[DFT-LDA] Li4MoO4 (space group I4/m) (remark: doubtful: it includes the strain energy of another functional's geometry): E_f = -2.14 eV per atom
[optB88-vdW] antiperovskite Ca3PbO (space group Pm-3m): arithmetic mean of the Voigt and Reuss shear moduli = 47.53 GPa, isotropic Young's modulus in the Voigt–Reuss–Hill (VRH) scheme = 111.6 GPa, elastic stiffness constant C11 = 113.1 GPa, elastic stiffness constant C12 = 28.91 GPa, elastic stiffness constant C44 = 51.52 GPa, Voigt-Reuss-Hill Poisson ratio ν_VRH = 0.174
[r2SCAN meta-GGA] BaSnZr₂O₆ (space group Pmm2, no. 25): first-shell O bond distance (max.) = 2.375 Å
[AM05] Fe4GeSi3 (space group R3), +3% biaxial strain in the (0001) plane: theoretical VBM–CBM gap = 0.00 eV